DFT results

Q: What does vdW-DF3-opt1 give for an atomically thin sheet of Sc2CF2 (P-3m1) (number of layers: 4)?
A: The ionization energy is 5.11 eV.

Q: What does r2SCAN give for a neutral O interstitial in Au5Cu (P-62m) (36-atom cell, Cu-rich)?
A: The formation energy is 0.71 eV.

Task: estimate the MS-B86bl result for Cd3HgSe2Te2 (Pm).
Answer: calculated gap between filled and empty levels 0.000 eV

Q: What does r2SCAN give for a neutral Ta antisite on the Cr site (TaCr) in Ta4MoCr (P4/mmm) (simulation box of 24 atoms)?
A: The density of states within about 0.4 eV of the Fermi level is 0.992 states/eV per atom.

Task: estimate the HISS result for a (110)-oriented Pt2Ni3Al5 surface (P4/mmm) (film 8.3 angstroms in thickness).
Answer: density of states within about 0.2 eV of the Fermi level 0.285 states/eV per atom

Q: What does HSE06 give for ilmenite-type NiTiO3 (remark: not the ground state)?
A: The calculated widest gap near the Fermi level is 3.933 eV, the calculated gap between filled and empty levels is 3.933 eV and the largest spin moment on one atom is 1.733 μB.
Experimentally, NiTiO3 (R-3) has an ordered moment of 2.25 μB (ilmenite, for Ni).

Task: estimate the HSE06 result for the neutral O vacancy (VO) (site 3 of 3) in Sc5CO5 (C2/m) (simulation box of 33 atoms).
Answer: density of states within about 0.4 eV of the Fermi level 0.167 states/eV per atom

Task: estimate the LDA result for a (110)-oriented GaAsO4 surface (C222_1) (film 10.0 angstroms in thickness).
Answer: calculated smallest direct gap 3.066 eV